Relaxed structures from a DFT study of InMe3 adsorbed on hydroxylated α-Al2O3(0001), with 5.1 terminal OH and 5.1 bridging OH per nm²

They can include metastable forms and reference structures, such as a clean host or a free molecule. Learned potentials proposed many of the starting structures, and made any amorphous part.

A slab (Al56C3H37InO98), relaxed in r2SCAN+rVV10 with the first 56 atoms held:
195
Lattice="12.5758 0 0 -6.2879 10.891 0 0 0 33" pbc="T T F"
H 12.078 0.426 5.001
H 7.579 1.984 5.002
H 3.086 3.545 5.004
H -1.402 5.098 5.001
H 6.686 6.653 5.001
H 2.189 8.203 5
H -2.3 9.76 5
O 7.993 1.371 5.608
O 3.509 2.935 5.607
O -0.982 4.489 5.608
O 7.103 6.043 5.608
O 2.608 7.595 5.608
O -1.886 9.149 5.608
O 6.199 10.703 5.608
H 1.772 1.181 7.071
H 9.855 2.739 7.071
H 5.361 4.297 7.069
H 0.868 5.855 7.068
H -3.622 7.409 7.069
H 4.464 8.963 7.069
H -0.028 10.52 7.068
Al 7.934 1.521 7.303
Al 3.443 3.078 7.303
Al -1.048 4.633 7.303
Al 7.036 6.189 7.303
Al 2.545 7.744 7.303
Al -1.947 9.3 7.302
Al 6.138 10.855 7.303
O 1.209 1.086 7.858
O 9.293 2.642 7.858
O 4.803 4.198 7.859
O 0.311 5.755 7.858
O -4.18 7.31 7.858
O 3.904 8.866 7.857
O -0.588 10.422 7.856
O 10.981 0.625 8.012
O 3.784 1.529 8.037
O 6.489 2.181 8.012
O -0.707 3.085 8.038
O 1.997 3.737 8.011
O 7.378 4.64 8.038
O -2.493 5.293 8.012
O 2.887 6.196 8.038
O 5.591 6.848 8.012
O -1.605 7.752 8.038
O 1.1 8.405 8.012
O 6.479 9.307 8.038
O -3.392 9.96 8.012
O 1.988 10.864 8.038
Al 5.336 1.127 8.858
Al 0.845 2.683 8.858
Al 8.929 4.239 8.858
Al 4.438 5.795 8.858
Al -0.054 7.351 8.858
Al -4.545 8.906 8.858
Al 3.539 10.462 8.858
Al 2.731 0.519 9.203
Al 10.816 2.08 9.203
Al 6.325 3.634 9.2
Al 1.83 5.189 9.2
Al -2.657 6.743 9.206
Al 5.431 8.297 9.205
Al 0.934 9.856 9.2
O 4.303 0.08 10.1
O 6.747 0.548 10.126
O 9.607 0.961 10.142
O -0.19 1.634 10.101
O 2.253 2.103 10.128
O 5.113 2.52 10.138
O 7.896 3.192 10.095
O 10.34 3.659 10.129
O 0.622 4.07 10.136
O 3.404 4.748 10.096
O 5.846 5.218 10.127
O 8.709 5.633 10.139
O -1.088 6.305 10.097
O 1.355 6.777 10.12
O 4.218 7.192 10.139
O 7.002 7.855 10.108
O -3.138 8.327 10.13
O -0.274 8.748 10.139
O 2.508 9.418 10.1
O 4.95 9.883 10.132
O -4.765 10.299 10.139
Al 12.565 0.001 10.947
Al 8.068 1.566 10.945
Al 3.574 3.119 10.949
Al 2.674 7.783 10.945
Al -0.914 4.675 10.968
Al 7.178 6.222 10.966
Al -1.814 9.334 10.957
Al 5.399 1.035 11.453
Al 0.905 2.594 11.459
Al 9.004 4.15 11.469
Al 4.512 5.7 11.455
Al 0.002 7.256 11.462
Al -4.464 8.785 11.477
Al 3.607 10.371 11.458
O 8.361 0.072 12.293
O 11.214 0.487 12.303
O 1.086 0.959 12.319
O 3.864 1.633 12.279
O 6.723 2.042 12.275
O 9.176 2.505 12.308
O -0.621 3.19 12.291
O 2.236 3.599 12.287
O 4.68 4.07 12.316
O 7.454 4.747 12.262
O -2.264 5.145 12.295
O 0.203 5.611 12.271
O 2.973 6.301 12.263
O 5.829 6.712 12.287
O -1.529 7.87 12.274
O 1.338 8.275 12.286
O 3.782 8.747 12.332
O 6.565 9.404 12.282
O -3.159 9.828 12.294
O -0.715 10.308 12.321
O 8.294 7.169 12.361
Al 2.658 0.52 13.21
Al 10.743 2.102 13.22
Al 6.264 3.637 13.209
Al 1.745 5.19 13.186
Al 5.36 8.28 13.209
Al 0.844 9.861 13.209
Al -2.681 6.701 13.344
Al 8.126 1.498 13.539
Al 3.647 3.033 13.547
Al 2.739 7.684 13.538
Al -1.753 9.241 13.549
Al -6.233 10.802 13.536
Al -0.867 4.631 13.585
Al 7.261 6.117 13.565
O 6.995 0.433 14.424
O 9.671 1.073 14.41
O 2.497 1.979 14.417
O 5.197 2.63 14.382
O -1.993 3.515 14.439
O 0.709 4.186 14.386
O 6.066 5.092 14.405
O 1.592 6.633 14.381
O 4.288 7.3 14.387
O -2.902 8.221 14.447
O -0.196 8.863 14.38
O 5.201 9.747 14.421
O -4.692 10.411 14.393
O -0.315 1.501 14.538
O 7.769 3.115 14.464
O 8.747 5.688 14.455
O -1.214 6.199 14.457
O -2.116 10.853 14.548
O 3.277 4.624 14.553
O 6.861 7.73 14.551
O 2.371 9.268 14.595
Al 0.083 7.25 15.036
Al 3.724 10.388 15.023
Al 5.526 1.079 15.098
Al 1.033 2.63 15.086
Al 4.622 5.746 15.102
Al -4.367 8.854 15.113
H 7.191 3.009 15.232
H 11.72 1.398 15.335
Al 9.21 4.2 15.313
H 2.659 4.566 15.298
H 6.315 7.614 15.345
H 1.763 9.117 15.339
H -2.691 10.764 15.324
H -1.85 5.877 15.826
H 9.395 2.191 16.488
O -2.344 5.344 16.539
O 5.43 1.217 16.805
O 0.87 2.692 16.799
O 4.558 5.9 16.81
O 0.218 7.431 16.754
O -4.526 8.954 16.82
O 3.857 10.495 16.795
C 8.802 2.978 16.981
H 7.761 2.689 17.144
H -1.654 4.933 17.073
H 4.542 9.911 17.14
H 0.837 6.873 17.225
H 5.663 0.487 17.377
H 1.4 2.121 17.356
H 4.903 5.221 17.388
H -4.05 8.344 17.383
H 9.26 3.427 17.861
H 0.952 10.157 18.076
In 9.347 0.922 18.44
H -0.792 2.075 18.474
C 1.245 10.786 18.918
H 6.743 0.605 19.159
C 11.212 1.578 19.259
H 11.781 0.725 19.629
H 1.414 10.141 19.78
H 11.048 2.271 20.083

A slab (Al56C3H37InO98), relaxed in r2SCAN+rVV10 with the first 56 atoms held:
195
Lattice="12.5758 0 0 -6.2879 10.891 0 0 0 33" pbc="T T F"
H 12.078 0.426 5.001
H 7.579 1.984 5.002
H 3.086 3.545 5.004
H -1.402 5.098 5.001
H 6.686 6.653 5.001
H 2.189 8.203 5
H -2.3 9.76 5
O 7.993 1.371 5.608
O 3.509 2.935 5.607
O -0.982 4.489 5.608
O 7.103 6.043 5.608
O 2.608 7.595 5.608
O -1.886 9.149 5.608
O 6.199 10.703 5.608
H 1.772 1.181 7.071
H 9.855 2.739 7.071
H 5.361 4.297 7.069
H 0.868 5.855 7.068
H -3.622 7.409 7.069
H 4.464 8.963 7.069
H -0.028 10.52 7.068
Al 7.934 1.521 7.303
Al 3.443 3.078 7.303
Al -1.048 4.633 7.303
Al 7.036 6.189 7.303
Al 2.545 7.744 7.303
Al -1.947 9.3 7.302
Al 6.138 10.855 7.303
O 1.209 1.086 7.858
O 9.293 2.642 7.858
O 4.803 4.198 7.859
O 0.311 5.755 7.858
O -4.18 7.31 7.858
O 3.904 8.866 7.857
O -0.588 10.422 7.856
O 10.981 0.625 8.012
O 3.784 1.529 8.037
O 6.489 2.181 8.012
O -0.707 3.085 8.038
O 1.997 3.737 8.011
O 7.378 4.64 8.038
O -2.493 5.293 8.012
O 2.887 6.196 8.038
O 5.591 6.848 8.012
O -1.605 7.752 8.038
O 1.1 8.405 8.012
O 6.479 9.307 8.038
O -3.392 9.96 8.012
O 1.988 10.864 8.038
Al 5.336 1.127 8.858
Al 0.845 2.683 8.858
Al 8.929 4.239 8.858
Al 4.438 5.795 8.858
Al -0.054 7.351 8.858
Al -4.545 8.906 8.858
Al 3.539 10.462 8.858
Al 2.732 0.52 9.2
Al 10.818 2.077 9.204
Al 6.321 3.635 9.201
Al 1.833 5.189 9.201
Al -2.658 6.744 9.201
Al 5.425 8.301 9.206
Al 0.939 9.853 9.205
O 4.306 0.073 10.093
O 6.75 0.546 10.129
O 9.611 0.966 10.149
O -0.19 1.631 10.108
O 2.249 2.092 10.113
O 5.115 2.511 10.126
O 7.894 3.195 10.1
O 10.336 3.663 10.128
O 0.617 4.075 10.127
O 3.404 4.75 10.089
O 5.85 5.226 10.123
O 8.703 5.634 10.145
O -1.087 6.304 10.096
O 1.355 6.775 10.126
O 4.22 7.196 10.139
O 6.995 7.864 10.107
O -3.139 8.324 10.128
O -0.271 8.744 10.137
O 2.514 9.416 10.107
O 4.954 9.89 10.147
O -4.766 10.296 10.149
Al 3.571 3.112 10.941
Al -0.907 4.677 10.946
Al -1.81 9.333 10.942
Al 12.567 0.003 10.978
Al 8.067 1.563 10.953
Al 7.162 6.234 10.962
Al 2.682 7.778 10.963
Al 5.406 1.033 11.455
Al 0.909 2.583 11.453
Al 8.986 4.154 11.453
Al 4.499 5.695 11.462
Al 0.03 7.245 11.469
Al -4.485 8.811 11.463
Al 3.616 10.371 11.473
O 2.214 3.571 12.244
O 4.711 4.041 12.244
O 8.368 0.081 12.29
O 11.229 0.507 12.329
O 1.089 0.953 12.339
O 3.872 1.62 12.261
O 6.733 2.04 12.289
O 9.159 2.526 12.315
O -0.631 3.183 12.273
O 7.449 4.745 12.29
O -2.263 5.159 12.281
O 0.201 5.62 12.323
O 2.97 6.329 12.26
O 5.819 6.715 12.307
O 8.258 7.184 12.33
O -1.519 7.847 12.268
O 1.343 8.281 12.291
O 6.564 9.415 12.312
O -3.152 9.815 12.287
O -0.702 10.292 12.316
O 3.793 8.753 12.354
Al 2.68 0.51 13.203
Al 10.721 2.105 13.191
Al 6.232 3.632 13.205
Al -2.742 6.732 13.204
Al 5.348 8.299 13.249
Al 0.87 9.857 13.217
Al 1.818 5.161 13.284
Al 3.648 3.054 13.526
Al -0.853 4.594 13.531
Al -1.727 9.239 13.532
Al 8.133 1.481 13.557
Al 7.197 6.121 13.574
Al 2.755 7.692 13.569
Al -6.219 10.838 13.602
O 3.208 4.573 14.328
O 6.995 0.423 14.425
O 9.708 1.097 14.383
O 2.538 1.928 14.395
O 5.203 2.614 14.365
O -2.008 3.536 14.395
O 0.642 4.213 14.403
O 6.027 5.091 14.443
O 8.767 5.739 14.388
O 1.59 6.669 14.423
O 4.295 7.265 14.444
O -2.875 8.181 14.393
O -0.189 8.852 14.386
O -4.668 10.382 14.414
O -1.232 6.181 14.536
O 5.203 9.774 14.456
O -2.102 10.825 14.526
O 7.766 3.078 14.568
O 6.865 7.726 14.591
O 2.395 9.307 14.57
O -0.164 1.567 14.726
Al 4.423 5.583 15.046
Al 5.523 1.068 15.097
Al 1.225 2.77 15.097
Al 9.125 4.192 15.112
Al 0.131 7.292 15.104
Al -4.326 8.815 15.062
Al 3.741 10.444 15.126
H 7.156 3.018 15.321
H -1.772 6.072 15.336
H 6.256 7.592 15.336
H 1.821 9.212 15.346
H -2.648 10.729 15.322
H -0.834 1.514 15.422
O 1.939 3.416 16.707
H 2.679 4.136 16.661
O 3.923 5.211 16.695
O 5.328 1.126 16.797
O 9.109 4.37 16.811
O -0.051 7.39 16.804
O -4.14 8.829 16.805
O 3.639 10.617 16.825
H 1.28 0.676 16.866
H 5.037 8.175 16.879
H -3.445 8.258 17.147
H 5.788 0.532 17.388
H 2.223 2.753 17.351
H 9.408 3.695 17.42
H 0.389 6.789 17.404
H 4.068 10.001 17.418
H 4.246 5.649 17.483
H -0.293 1.092 17.633
C 0.708 0.693 17.801
H 6.041 7.056 17.837
C 5.492 8.004 17.859
In 7.005 9.486 18.458
H 1.221 1.297 18.552
H 4.68 7.899 18.584
H -3.4 9.515 20.141
H -4.135 7.902 20.19
C -4.346 8.973 20.173
H -4.848 9.229 21.107

A slab (Al56C3H37InO98), relaxed in r2SCAN+rVV10 with the first 56 atoms held:
195
Lattice="12.5758 0 0 -6.2879 10.891 0 0 0 33" pbc="T T F"
H 12.078 0.426 5.001
H 7.579 1.984 5.002
H 3.086 3.545 5.004
H -1.402 5.098 5.001
H 6.686 6.653 5.001
H 2.189 8.203 5
H -2.3 9.76 5
O 7.993 1.371 5.608
O 3.509 2.935 5.607
O -0.982 4.489 5.608
O 7.103 6.043 5.608
O 2.608 7.595 5.608
O -1.886 9.149 5.608
O 6.199 10.703 5.608
H 1.772 1.181 7.071
H 9.855 2.739 7.071
H 5.361 4.297 7.069
H 0.868 5.855 7.068
H -3.622 7.409 7.069
H 4.464 8.963 7.069
H -0.028 10.52 7.068
Al 7.934 1.521 7.303
Al 3.443 3.078 7.303
Al -1.048 4.633 7.303
Al 7.036 6.189 7.303
Al 2.545 7.744 7.303
Al -1.947 9.3 7.302
Al 6.138 10.855 7.303
O 1.209 1.086 7.858
O 9.293 2.642 7.858
O 4.803 4.198 7.859
O 0.311 5.755 7.858
O -4.18 7.31 7.858
O 3.904 8.866 7.857
O -0.588 10.422 7.856
O 10.981 0.625 8.012
O 3.784 1.529 8.037
O 6.489 2.181 8.012
O -0.707 3.085 8.038
O 1.997 3.737 8.011
O 7.378 4.64 8.038
O -2.493 5.293 8.012
O 2.887 6.196 8.038
O 5.591 6.848 8.012
O -1.605 7.752 8.038
O 1.1 8.405 8.012
O 6.479 9.307 8.038
O -3.392 9.96 8.012
O 1.988 10.864 8.038
Al 5.336 1.127 8.858
Al 0.845 2.683 8.858
Al 8.929 4.239 8.858
Al 4.438 5.795 8.858
Al -0.054 7.351 8.858
Al -4.545 8.906 8.858
Al 3.539 10.462 8.858
Al 2.732 0.524 9.203
Al 10.816 2.079 9.202
Al 6.322 3.632 9.202
Al 1.834 5.187 9.205
Al -2.654 6.742 9.205
Al 5.426 8.299 9.198
Al 0.933 9.855 9.203
O 4.303 0.08 10.101
O 6.747 0.547 10.135
O 9.601 0.965 10.143
O -0.19 1.637 10.094
O 2.256 2.106 10.127
O 5.115 2.513 10.14
O 7.897 3.19 10.102
O 10.338 3.66 10.133
O 0.625 4.078 10.139
O 3.403 4.748 10.096
O 5.847 5.219 10.118
O 8.71 5.633 10.138
O -1.083 6.3 10.109
O 1.352 6.772 10.129
O 4.217 7.193 10.136
O 6.999 7.86 10.094
O -3.133 8.327 10.129
O -0.274 8.745 10.14
O 2.505 9.417 10.103
O 4.947 9.884 10.122
O -4.765 10.296 10.135
Al 12.56 0.008 10.938
Al 7.168 6.228 10.942
Al 8.065 1.563 10.958
Al 3.576 3.119 10.97
Al -0.905 4.668 10.971
Al 2.677 7.777 10.952
Al -1.809 9.338 10.95
Al 3.603 10.368 11.45
Al 5.394 1.04 11.462
Al 0.92 2.595 11.467
Al 9.005 4.144 11.461
Al 4.493 5.697 11.458
Al 0.025 7.231 11.479
Al -4.474 8.815 11.456
O 8.366 0.077 12.304
O 11.205 0.485 12.276
O 1.094 0.946 12.29
O 3.867 1.635 12.296
O 6.731 2.042 12.297
O 9.175 2.508 12.339
O -0.627 3.198 12.264
O 2.225 3.589 12.3
O 4.692 4.054 12.27
O 7.463 4.74 12.264
O -2.253 5.158 12.294
O 2.962 6.311 12.267
O 5.826 6.712 12.278
O 8.271 7.185 12.313
O -1.519 7.852 12.282
O 1.333 8.277 12.293
O 3.778 8.752 12.322
O 6.56 9.406 12.27
O -3.154 9.826 12.292
O -0.713 10.3 12.324
O 0.207 5.616 12.364
Al 2.652 0.54 13.223
Al 10.77 2.082 13.204
Al 6.23 3.639 13.184
Al -2.733 6.739 13.207
Al 5.351 8.292 13.201
Al 0.848 9.858 13.207
Al 1.812 5.144 13.347
Al 7.232 6.133 13.535
Al 2.737 7.679 13.533
Al -1.755 9.249 13.546
Al -6.223 10.822 13.52
Al 8.136 1.48 13.569
Al 3.619 3.07 13.589
Al -0.826 4.572 13.574
O 6.985 0.421 14.433
O -0.307 1.55 14.412
O 2.48 1.957 14.445
O 5.201 2.631 14.386
O -2.014 3.528 14.414
O 6.083 5.079 14.382
O 8.782 5.745 14.368
O 1.59 6.665 14.432
O 4.288 7.316 14.373
O -2.901 8.195 14.41
O -0.202 8.856 14.39
O 5.213 9.762 14.4
O -4.694 10.398 14.384
O 9.691 1.068 14.453
O 0.663 4.15 14.467
O 3.285 4.641 14.462
O 7.779 3.067 14.582
O -1.222 6.18 14.582
O 6.861 7.716 14.554
O 2.367 9.286 14.569
O -2.116 10.837 14.558
Al 4.575 5.708 15.034
Al 3.74 10.368 15.036
Al 5.516 1.078 15.099
Al 9.12 4.207 15.101
Al 0.134 7.302 15.115
Al -4.363 8.841 15.089
H 11.679 1.447 15.167
Al 1.111 2.664 15.32
H 7.133 3.03 15.306
H 6.304 7.55 15.334
H 1.764 9.185 15.323
H -2.695 10.75 15.332
H -1.799 6.085 15.357
H 2.727 4.238 15.846
O 2.25 3.685 16.555
O 4.7 5.96 16.743
H 0.287 0.755 16.796
O 5.38 1.231 16.807
O 9.087 4.458 16.795
O 0.12 7.469 16.824
O -4.413 8.968 16.803
O 3.836 10.182 16.816
H -0.819 2.252 16.906
C 0.191 1.828 17.005
H 2.944 3.172 16.988
H 4.085 9.264 16.999
H 5.278 5.405 17.267
H -3.955 8.318 17.338
H 5.648 0.53 17.401
H 0.597 6.835 17.36
H 9.339 3.818 17.456
H 8.888 1.926 18.005
H 0.647 2.112 17.953
In 11.083 0.443 18.485
H 6.734 9.488 18.503
C 9.528 1.855 18.885
H 9.941 2.832 19.139
C 6.044 9.807 19.285
H 5.431 8.965 19.607
H 8.919 1.514 19.723
H 6.605 10.182 20.14

A slab (Al56C3H37InO98), relaxed in r2SCAN+rVV10 with the first 56 atoms held:
195
Lattice="12.5758 0 0 -6.2879 10.891 0 0 0 33" pbc="T T F"
H 12.078 0.426 5.001
H 7.579 1.984 5.002
H 3.086 3.545 5.004
H -1.402 5.098 5.001
H 6.686 6.653 5.001
H 2.189 8.203 5
H -2.3 9.76 5
O 7.993 1.371 5.608
O 3.509 2.935 5.607
O -0.982 4.489 5.608
O 7.103 6.043 5.608
O 2.608 7.595 5.608
O -1.886 9.149 5.608
O 6.199 10.703 5.608
H 1.772 1.181 7.071
H 9.855 2.739 7.071
H 5.361 4.297 7.069
H 0.868 5.855 7.068
H -3.622 7.409 7.069
H 4.464 8.963 7.069
H -0.028 10.52 7.068
Al 7.934 1.521 7.303
Al 3.443 3.078 7.303
Al -1.048 4.633 7.303
Al 7.036 6.189 7.303
Al 2.545 7.744 7.303
Al -1.947 9.3 7.302
Al 6.138 10.855 7.303
O 1.209 1.086 7.858
O 9.293 2.642 7.858
O 4.803 4.198 7.859
O 0.311 5.755 7.858
O -4.18 7.31 7.858
O 3.904 8.866 7.857
O -0.588 10.422 7.856
O 10.981 0.625 8.012
O 3.784 1.529 8.037
O 6.489 2.181 8.012
O -0.707 3.085 8.038
O 1.997 3.737 8.011
O 7.378 4.64 8.038
O -2.493 5.293 8.012
O 2.887 6.196 8.038
O 5.591 6.848 8.012
O -1.605 7.752 8.038
O 1.1 8.405 8.012
O 6.479 9.307 8.038
O -3.392 9.96 8.012
O 1.988 10.864 8.038
Al 5.336 1.127 8.858
Al 0.845 2.683 8.858
Al 8.929 4.239 8.858
Al 4.438 5.795 8.858
Al -0.054 7.351 8.858
Al -4.545 8.906 8.858
Al 3.539 10.462 8.858
Al 2.732 0.519 9.198
Al 10.818 2.078 9.207
Al 6.322 3.634 9.199
Al 1.831 5.189 9.201
Al -2.656 6.743 9.203
Al 5.425 8.302 9.203
Al 0.937 9.854 9.207
O 4.31 0.072 10.09
O 6.755 0.546 10.136
O -0.194 1.633 10.109
O 2.248 2.095 10.11
O 5.119 2.512 10.123
O 7.897 3.193 10.103
O 10.339 3.66 10.136
O 0.615 4.075 10.132
O 3.402 4.75 10.086
O 5.849 5.225 10.115
O 8.707 5.631 10.142
O -1.085 6.303 10.103
O 1.353 6.774 10.129
O 4.216 7.198 10.136
O 6.995 7.863 10.098
O -3.137 8.322 10.123
O -0.272 8.743 10.14
O 2.51 9.42 10.112
O 4.949 9.892 10.144
O -4.766 10.297 10.141
O 9.608 0.965 10.158
Al 3.573 3.111 10.934
Al 7.164 6.232 10.95
Al -1.811 9.333 10.943
Al 12.568 0.002 10.971
Al 8.067 1.566 10.965
Al -0.906 4.677 10.961
Al 2.678 7.78 10.963
Al 5.408 1.03 11.454
Al 0.909 2.585 11.455
Al 8.995 4.153 11.459
Al 4.495 5.699 11.452
Al 0.029 7.243 11.477
Al -4.483 8.809 11.457
Al 3.61 10.373 11.476
O 3.873 1.624 12.245
O 2.213 3.578 12.248
O 4.707 4.047 12.231
O 8.366 0.08 12.326
O 11.219 0.509 12.34
O 1.088 0.951 12.319
O 6.736 2.039 12.294
O 9.16 2.521 12.335
O -0.624 3.184 12.292
O 7.451 4.744 12.274
O -2.257 5.159 12.293
O 0.203 5.616 12.343
O 2.97 6.329 12.257
O 5.816 6.711 12.287
O 8.261 7.181 12.312
O -1.52 7.845 12.279
O 1.34 8.283 12.296
O 6.559 9.418 12.286
O -3.148 9.81 12.269
O -0.702 10.295 12.322
O 3.791 8.754 12.355
Al 2.68 0.502 13.183
Al 10.726 2.103 13.207
Al 6.231 3.643 13.181
Al -2.749 6.742 13.214
Al 5.36 8.29 13.233
Al 0.853 9.857 13.233
Al 1.821 5.161 13.299
Al 3.644 3.065 13.509
Al -1.743 9.234 13.541
Al 8.121 1.486 13.585
Al -0.845 4.593 13.557
Al 7.203 6.128 13.551
Al 2.755 7.686 13.561
Al -6.205 10.832 13.587
O 5.207 2.634 14.338
O 3.219 4.583 14.337
O 9.701 1.092 14.438
O 2.542 1.923 14.359
O -2.008 3.53 14.406
O 6.042 5.091 14.421
O 8.763 5.744 14.366
O 1.59 6.669 14.418
O 4.295 7.269 14.439
O -2.899 8.193 14.41
O -0.198 8.851 14.391
O 5.217 9.762 14.433
O -4.659 10.379 14.379
O 6.968 0.446 14.477
O 0.653 4.205 14.452
O 6.854 7.73 14.524
O -2.117 10.822 14.5
O 7.779 3.089 14.584
O -1.23 6.182 14.575
O 2.38 9.302 14.582
O -0.148 1.546 14.711
Al 4.45 5.589 15.035
Al 5.46 1.091 15.093
Al 1.242 2.743 15.11
Al 9.131 4.218 15.113
Al 0.139 7.297 15.118
Al -4.357 8.827 15.109
Al 3.752 10.404 15.073
H 7.136 3.06 15.309
H 6.279 7.597 15.293
H -2.659 10.725 15.3
H -0.803 1.52 15.423
H -1.781 6.078 15.37
H 1.816 9.18 15.363
O 4.892 1.178 16.722
O 2.239 3.145 16.686
H 2.768 4.003 16.66
O 4.056 5.259 16.713
H 2.94 2.472 16.806
H -1.112 2.932 16.759
O 9.165 4.495 16.798
O 0.087 7.436 16.821
O -4.539 8.875 16.808
O 3.791 10.363 16.826
H 7.799 1.43 16.959
H 4.293 9.636 17.206
H 9.523 3.853 17.411
H 0.554 6.833 17.397
H -4.025 8.326 17.398
H 5.467 1.18 17.488
H -0.053 1.64 17.457
H 4.619 5.391 17.475
C -0.871 2.344 17.65
C 7.954 1.636 18.022
H 7.677 2.669 18.231
In 10.035 1.117 18.435
H -0.511 3.038 18.412
H 7.321 0.961 18.604
H 5.268 10.211 19.85
C 4.31 10.69 20.064
H 3.555 9.916 20.212
H 10.705 0.348 21

A slab (Al56C3H37InO98), relaxed in r2SCAN+rVV10 with the first 56 atoms held:
195
Lattice="12.5758 0 0 -6.2879 10.891 0 0 0 33" pbc="T T F"
H 12.078 0.426 5.001
H 7.579 1.984 5.002
H 3.086 3.545 5.004
H -1.402 5.098 5.001
H 6.686 6.653 5.001
H 2.189 8.203 5
H -2.3 9.76 5
O 7.993 1.371 5.608
O 3.509 2.935 5.607
O -0.982 4.489 5.608
O 7.103 6.043 5.608
O 2.608 7.595 5.608
O -1.886 9.149 5.608
O 6.199 10.703 5.608
H 1.772 1.181 7.071
H 9.855 2.739 7.071
H 5.361 4.297 7.069
H 0.868 5.855 7.068
H -3.622 7.409 7.069
H 4.464 8.963 7.069
H -0.028 10.52 7.068
Al 7.934 1.521 7.303
Al 3.443 3.078 7.303
Al -1.048 4.633 7.303
Al 7.036 6.189 7.303
Al 2.545 7.744 7.303
Al -1.947 9.3 7.302
Al 6.138 10.855 7.303
O 1.209 1.086 7.858
O 9.293 2.642 7.858
O 4.803 4.198 7.859
O 0.311 5.755 7.858
O -4.18 7.31 7.858
O 3.904 8.866 7.857
O -0.588 10.422 7.856
O 10.981 0.625 8.012
O 3.784 1.529 8.037
O 6.489 2.181 8.012
O -0.707 3.085 8.038
O 1.997 3.737 8.011
O 7.378 4.64 8.038
O -2.493 5.293 8.012
O 2.887 6.196 8.038
O 5.591 6.848 8.012
O -1.605 7.752 8.038
O 1.1 8.405 8.012
O 6.479 9.307 8.038
O -3.392 9.96 8.012
O 1.988 10.864 8.038
Al 5.336 1.127 8.858
Al 0.845 2.683 8.858
Al 8.929 4.239 8.858
Al 4.438 5.795 8.858
Al -0.054 7.351 8.858
Al -4.545 8.906 8.858
Al 3.539 10.462 8.858
Al 2.733 0.52 9.202
Al 10.816 2.077 9.2
Al 6.324 3.633 9.202
Al 1.834 5.189 9.202
Al -2.658 6.744 9.204
Al 5.429 8.299 9.205
Al 0.935 9.855 9.202
O 4.305 0.078 10.097
O 6.744 0.547 10.125
O 9.606 0.964 10.137
O -0.188 1.637 10.091
O 2.255 2.107 10.124
O 5.115 2.521 10.137
O 7.897 3.194 10.097
O 10.338 3.662 10.128
O 0.624 4.077 10.138
O 3.407 4.749 10.097
O 5.851 5.216 10.134
O 8.709 5.632 10.145
O -1.086 6.303 10.1
O 1.356 6.772 10.13
O 4.219 7.187 10.144
O 7.002 7.855 10.104
O -3.135 8.324 10.134
O -0.274 8.742 10.143
O 2.508 9.412 10.097
O 4.948 9.883 10.125
O -4.764 10.298 10.138
Al 12.562 0.006 10.945
Al 8.068 1.561 10.945
Al 3.579 3.118 10.952
Al -0.914 4.673 10.953
Al 7.172 6.225 10.968
Al 2.679 7.782 10.958
Al -1.812 9.339 10.961
Al 5.404 1.029 11.459
Al 0.915 2.591 11.456
Al 9 4.144 11.461
Al 4.509 5.701 11.465
Al 0.014 7.255 11.465
Al -4.474 8.806 11.469
Al 3.607 10.363 11.458
O 8.356 0.066 12.268
O 11.218 0.486 12.28
O 1.082 0.961 12.299
O 3.866 1.627 12.268
O 6.729 2.043 12.277
O 9.171 2.511 12.312
O -0.624 3.184 12.268
O 2.239 3.604 12.286
O 4.681 4.07 12.318
O 7.47 4.741 12.293
O -2.258 5.157 12.296
O 0.19 5.623 12.32
O 2.97 6.295 12.28
O 5.836 6.711 12.299
O 8.277 7.173 12.346
O -1.522 7.85 12.286
O 1.34 8.266 12.291
O 3.78 8.735 12.32
O 6.556 9.401 12.267
O -3.148 9.822 12.287
O -0.713 10.291 12.322
Al 2.652 0.52 13.204
Al 10.744 2.067 13.209
Al 6.249 3.625 13.217
Al 1.762 5.184 13.223
Al -2.723 6.737 13.24
Al 5.351 8.295 13.218
Al 0.857 9.847 13.215
Al 8.131 1.456 13.534
Al 3.647 3.022 13.55
Al -0.838 4.575 13.548
Al 6.337 10.802 13.536
Al 7.248 6.134 13.583
Al 2.751 7.69 13.561
Al -1.744 9.246 13.569
O -4.688 10.404 14.328
O 6.982 0.407 14.395
O 9.679 1.067 14.366
O 2.495 1.968 14.391
O 5.194 2.609 14.366
O -1.989 3.52 14.392
O 0.707 4.167 14.381
O 6.088 5.076 14.414
O 8.798 5.706 14.446
O 1.596 6.638 14.413
O 4.304 7.283 14.38
O -2.904 8.192 14.419
O -0.186 8.836 14.384
O 5.188 9.75 14.401
O -0.318 1.5 14.545
O 7.75 3.046 14.538
O -1.211 6.173 14.548
O 3.285 4.615 14.571
O 6.893 7.729 14.606
O 2.394 9.286 14.578
O -2.105 10.831 14.596
Al 5.543 1.07 15.121
Al 1.049 2.611 15.108
Al 9.129 4.122 15.096
Al 4.644 5.739 15.126
Al 0.149 7.29 15.128
Al -4.34 8.896 15.128
Al 3.749 10.42 15.115
H 7.199 2.929 15.332
H -1.764 6.097 15.341
H 11.732 1.382 15.354
H 2.723 4.511 15.357
H 6.311 7.636 15.378
H 1.817 9.197 15.355
H -2.665 10.715 15.385
O 5.578 1.318 16.802
O 0.971 2.715 16.798
O 9.107 3.837 16.816
O 4.616 5.924 16.815
O 0.01 7.417 16.813
O -4.347 9.313 16.772
O 3.716 10.677 16.798
H 9.273 2.911 17.035
H 5.947 0.716 17.447
H 1.362 2.094 17.41
H 4.959 5.296 17.449
H 0.241 6.748 17.458
H -4.104 8.688 17.463
H 4.107 10.101 17.453
H -2.974 7.154 17.634
H 7.904 6.588 17.76
H -0.372 4.64 17.886
C -3.727 6.716 18.295
C -0.746 4.787 18.902
In 9.649 4.789 18.928
H -3.887 7.391 19.139
H -0.393 5.749 19.285
H -0.309 3.998 19.515
H 7.428 3.329 19.638
H 8.86 2.292 19.753
C 8.469 3.29 19.961
H 8.497 3.435 21.042

The free adsorbate (C3H9In), relaxed in r2SCAN+rVV10:
13
C3H9In
In 0 -0.001 0.002
C -1.488 -1.461 0.6
H -1.74 -2.099 -0.25
H -2.404 -0.957 0.911
H -1.138 -2.091 1.416
C 1.962 -0.007 0.926
H 2.355 -1.022 0.986
H 1.882 0.374 1.946
H 2.67 0.617 0.382
C -0.474 1.466 -1.524
H 0.107 1.256 -2.424
H -0.2 2.467 -1.186
H -1.531 1.457 -1.784
